Simulation summary

SrMnF5 [C2/c], S substituting for F (site 1 of 3), 1 in 20 by r2SCAN (remark: not the ground state) -> cell spin magnetic moment 15 μB, highest spin moment of any atom 3.394 μB
CsSnGaF₆ [#1], neutral Ga self-interstitial (Gaᵢ), 27-atom host supercell by LDA -> cell spin magnetic moment 1 μB, highest spin moment of any atom 0.165 μB
RbCaH3 [Pm-3m], Ag substituting for Ca, 1 in 8 by PBEsol -> cell spin magnetic moment 1 μB, highest spin moment of any atom 0.239 μB
pyrite-type magnesium peroxide, Ti atom occupying a Mg lattice site (Ti_Mg), 1 out of 16 by r2SCAN+rVV10 -> cell spin magnetic moment 2 μB, highest spin moment of any atom 0.773 μB